First-principles data

| Crystal | Space group | Method | Cell volume per atom [Å³ per atom] |
|---|---|---|---|
| LaAlP2 | P3m1 | DFT-PBEsol | 27.0 |